DFT results

When C15 dysprosium dialuminide is calculated with DFT (r2SCAN), the Dy 5d partial density of states at the Fermi level per eV per Dy atom is 1.13 and the Al 3p partial density of states at the Fermi level per eV per Al atom is 0.38.